## monoclinic InGa3P4 (#8)
HSE06@PBE results
calculated lowest direct bandgap: 2.018 eV

## trigonal YLuO3 (#156), -1% (11-20) biaxial strain
HSE06@PBE results
calculated band gap E_g: 6.0 eV